## NbSi₂ (niobium disilicide) (P6₂22, #180), copper impurity atoms dissolved, chemical potentials bounded by the elemental phases or spontaneous vacancy formation, competing compounds not considered
r2SCAN meta-GGA results
remark: this method missed its lab check; this route is in doubt
equilibrium activation energy of diffusion by Nb vacancies, from its most stable site (Nb-rich): 11.54 eV
equilibrium activation energy of diffusion by Nb vacancies, from its most stable site (Si-rich): 7.53 eV

## Nb₂N (diniobium nitride) (P3̄1m, #162), sodium impurity atoms dissolved, chemical potentials bounded by the elemental phases or spontaneous vacancy formation, competing compounds not considered
r2SCAN meta-GGA results
remark: this method missed its lab check
equilibrium activation energy of diffusion by Nb vacancies, from its most stable site (Nb-rich): 6.18 eV
equilibrium activation energy of diffusion by Nb vacancies, from its most stable site (N-rich): 4.60 eV

## NbN (niobium nitride) (P6̄m2, #187), calcium impurity atoms dissolved, chemical potentials bounded by the elemental phases or spontaneous vacancy formation, competing compounds not considered
r2SCAN meta-GGA results
remark: this method missed its lab check; a structure wasn't relaxed in its final electronic state; this route is in doubt
equilibrium activation energy of diffusion by Nb vacancies, from its most stable site (Nb-rich): 6.04 eV
equilibrium activation energy of diffusion by Nb vacancies, from its most stable site (N-rich): 3.38 eV

## Nb4N3 (I4/mmm), dissolved Ag, rich limits set by the pure elements or spontaneous vacancies, ignoring other compounds
PBEsol on r2SCAN geometries results
remark: the same calculation in r2SCAN missed its lab check
equilibrium activation energy of diffusion by Nb vacancies, from its most stable site (Nb-rich): 5.38 eV
equilibrium activation energy of diffusion by Nb vacancies, from its most stable site (N-rich): 3.35 eV

## NbC (niobium carbide) (Fm3̄m, #225), palladium impurity atoms dissolved, chemical potentials bounded by the elemental phases or spontaneous vacancy formation, competing compounds not considered
r2SCAN meta-GGA results
remark: this method missed its lab check; this route is in doubt
equilibrium activation energy of diffusion by Nb vacancies, from its most stable site (Nb-rich): 7.30 eV
equilibrium activation energy of diffusion by C vacancies, from its most stable site (Nb-rich): 3.08 eV
equilibrium activation energy of diffusion by Nb vacancies, from its most stable site (C-rich): 7.12 eV
equilibrium activation energy of diffusion by C vacancies, from its most stable site (C-rich): 3.15 eV